At the HSE06 level, Bi substituting for Se (next to 4 Zn) in HgZn3Se2Te2 in P3m1 (1 in 8) (remark: doubtful: it includes the strain energy of another functional's geometry) shows an energy of substitution of 2.73 eV.

At the HSE06 level, Zn at the Al position (site 1 of 5) in InGa₂Al₅As₈ in No. 8 (on 1 of 10 sublattice sites) (remark: doubtful: it includes the strain energy of another functional's geometry) shows an energy of substitution of 1.49 eV.

At the WC level, Mo at the Hf position in HfPdSn in No. 186 (on 1 of 12 sublattice sites) (remark: doubtful: it includes the strain energy of another functional's geometry) shows an energy of substitution of 2.54 eV.

At the r2SCAN level, As at the Te position (site 1 of 2) in Cd₂Hg₂SeTe₃ in No. 25 (on 1 of 12 sublattice sites) shows an energy of substitution of 1.18 eV.

According to HSE06, Pt at the Hf position in 1T-hafnium ditelluride in No. 164 (on 1 of 9 sublattice sites) (remark: doubtful: it includes the strain energy of another functional's geometry) has an energy of substitution of 2.31 eV.

According to PET-OMat-S (machine-learned potential), Y at the Au position in Nb₃Au₂ in No. 139 (on 1 of 10 sublattice sites) has an energy of substitution of 0.66 eV.

According to PBEsol, B at the C position in niobium subcarbide (Nb₂C) in No. 62 (on 1 of 8 sublattice sites) has an energy of substitution of 0.92 eV.

At the HSE06 level, Br at the Te position (6-fold site) in AgTeO₃ in No. 11 (on 1 of 8 sublattice sites) shows an energy of substitution of 6.77 eV.

According to HSE06+D3(BJ), Bi substituting for Te (site 1 of 3) in In4SSe2Te3 in Cm (1 in 9) has an energy of substitution of 1.33 eV.

At the PBEsol level, Hf substituting for Mo in D019 MoCo3 in P63/mmc (1 in 6) shows an energy of substitution of -0.65 eV.

According to PET-MAD-S 1.6 (machine-learned potential), In at the Ga position (5-fold site) in Ca₂Zn₄Ga₃Al in No. 21 (on 1 of 9 sublattice sites) has an energy of substitution of 0.36 eV.

According to LDA, Pd at the Au position in BaAuSn₃ in No. 107 (on 1 of 5 sublattice sites) (remark: doubtful: it includes the strain energy of another functional's geometry) has an energy of substitution of -0.74 eV.

According to HSE06, Mg at the Si position (site 2 of 2) in silicon dioxide (SiO₂) in No. 19 (on 1 of 16 sublattice sites) (remark: doubtful: it includes the strain energy of another functional's geometry) has an energy of substitution of 7.80 eV.

At the rVV10 level, I substituting for Se (site 1 of 8) in Ta2WMoSe8 in P3m1 (1 in 24) shows an energy of substitution of 0.05 eV.

At the MACE-MPA-0 (machine-learned potential) level, Si substituting for Co in Co3N in P6322 (1 in 18) shows an energy of substitution of -0.54 eV.

According to PBEsol, Nb substituting for Sc in L12 ScIr3 in Pm-3m (1 in 8) has an energy of substitution of -0.32 eV.